DFT results

bare Mo(110) versus methylated amorphous SiO2 (a model of SiOCH), with 2.8 Si-CH3 and 1.4 OH per nm², initial uptake of bis(ethylbenzene)molybdenum with no inhibitor, at 10 Pa precursor; transition-state theory on optB88-vdW//r²SCAN+rVV10 (no better than guessing on published processes) (remark: r2SCAN+rVV10 missed its lab check on sticking probabilities; first steps on ideal surfaces, not a film's selectivity; one patch of a glass that a learned potential made; the slab may have a lower form; this approach missed its lab check on selectivity; uptake on Mo(110) may be too high; uptake on SiOCH may be too low); lg of the substrate-to-substrate uptake rate ratio, Mo(110) divided by SiOCH, T = 150 °C: 10.4